DFT results

Calculations on a sheet of VSn3S8 with LDA yield a magnetic moment of 0.07 μB per atom.

With vdW-DF2, we obtain for Mn2PtPd3Ni6 in Pmm2 a magnetic moment of 1.04 μB per atom.

Calculations on orthorhombic MnFeCoNi in Pmm2 ((001) in-plane biaxial strain of +1.6%) with r2SCAN+rVV10 yield a magnetic moment of 2.09 μB per atom. In the lab, unstrained MnFeCoNi (fcc, Fm-3m) shows a saturation moment per atom of 0.19 μB (as-cast, not at 0 K).

Calculations on a sheet of Cr3Se4 (uniaxially strained by -1% along a shortest lattice vector) with LDA yield a magnetic moment of 1.42 μB per atom.

Calculations on Cu2NiMn3O8 in R-3m with r²SCAN yield a magnetic moment of 0.79 μB per atom. In experiments on CuNi0.5Mn1.5O4 (alloy, spinel), the saturation moment per atom is 0.45 μB (4.2 K).

With RPBE, we obtain for a sheet of MnBi2Te4 (biaxial in-plane strain ε = +1%) a magnetic moment of 0.71 μB per atom.

Calculations on orthorhombic CoCuAl in Imma (under 12 GPa pressure) with GGA-PBEsol yield a magnetic moment of 0.28 μB per atom.

With GGA-PBE, we obtain for monoclinic CuMnO2 in C2/m (remark: doubtful: the smearing may have much effect on the result) a magnetic moment of 1.00 μB per atom.

With AM05, we obtain for AlB2-type CrB2 in P6/mmm (under 4 GPa pressure) a magnetic moment of 0.07 μB per atom.

Calculations on cubic Fe4N in P-43m with GGA-PBE yield a magnetic moment of 1.42 μB per atom. Experimentally, Fe4N (γ' perovskite-type, Pm-3m) has a saturation moment per atom of 1.74 μB (powder, 80 K, saturation magnetization).

Calculations on orthorhombic Fe2RuPd2Ni3 in Pmm2 with GGA-PBE yield a magnetic moment of 1.17 μB per atom.

Calculations on orthorhombic La2YMn2O7 in Cmcm with r²SCAN yield a magnetic moment of 0.00 μB per atom.